Simulation summary

Crystal & Symmetry & Method & Remark & e14 [C m⁻²] & e36 [C m⁻²] \\
\hline
tetragonal Al2ZnGeN4 & No. 121 & r2SCAN & signs depend on the cell's orientation & -0.40 & -0.45 \\